crystal	symmetry	method	formation energy from the elements [eV atom⁻¹]	expt.
double perovskite Ba₂CoReO₆	-	r2SCANh	-2.38	-
Cu1 O6 Se1 Sr2	C2/m	hybrid DFT (HSE06)	-1.64	-
Ni$_2$MnTe$_3$ (nickel manganese telluride)	P2$_1$/m	DFT (r2SCAN)	-0.29	-
As1 Bi2 S2	C2/m	r2SCAN+rVV10	-0.30	-
BaAg2Te2	Pnma	r2SCAN+rVV10	-0.92	-
YMgAu intermetallic	P$\bar{6}$2m	DFT (r2SCAN)	-0.74	-
Y$_5$Al$_3$C$_4$ (yttrium aluminum carbide)	C2/m	DFT (r2SCAN)	-0.39	-
WCo7	P-6m2	DFT (r2SCAN)	0.16	-
Zr$_2$NiP (zirconium nickel phosphide)	P2$_1$/m	DFT (r2SCAN)	-1.08	-
Sc$_2$Sb (scandium antimonide)	P4/nmm	DFT (r2SCAN)	-0.90	-
ordered CdTe$_{0.25}$S$_{0.75}$	Pmn2$_1$	r2SCAN+rVV10	-0.70	-
Al2 Ca3 Ge3 O12	Ia$\bar{3}$d	DFT (r2SCAN)	-2.78	-
CaRuO$_4$ (calcium ruthenium oxide)	P$\bar{1}$	hybrid DFT (HSE06)	-1.60	-
alpha-calcium fluoride	-	r2SCAN+rVV10	-4.29	formation enthalpy = -1228 kJ/mol (298 K)
V$_3$Ru$_4$Si (vanadium ruthenium silicide)	P4/mmm	DFT (r2SCAN)	-0.49	-
B2 CoGa	Pm-3m	DFT (r2SCAN)	-0.19	formation enthalpy = -71 kJ/mol (B2)
Pd$_5$InSi (palladium indium silicide)	P4/mmm	DFT (r2SCAN)	-0.61	-
Ti3MoB4	Pm	DFT (r2SCAN)	-0.88	-
ZnTiF6	Fm-3m	DFT (r2SCAN)	-3.28	-
NaRhPb$_2$ intermetallic	Cmcm	DFT (r2SCAN)	-0.18	-
SrLaFeO$_4$ (strontium lanthanum iron oxide)	I4mm	r2SCAN+U	-2.92	-
YNi$_4$Cu$_8$ intermetallic	I4/mmm	DFT (r2SCAN)	-0.09	-
Pd7Sn	Fm-3m	DFT (r2SCAN)	-0.26	-
NdFeRu intermetallic	Imma	DFT (r2SCAN)	-0.08	-